Computed values

Task: estimate the rev-vdW-DF2 result for the (11-20) surface of wurtzite SiGe [P63mc] (5.9 Å film, hydrogen-capped) (remark: doubtful: it includes the strain energy of another functional's geometry).
Answer: E_surf with the bulk solid and H2 molecules as reference states 0.370 J m-2

Q: What does SevenNet-0 (machine-learned potential) give for a (110)-oriented surface of MoCoSi [F-43m] (d_slab = 5.9 Å)?
A: The E_surf is 1.58 J m-2.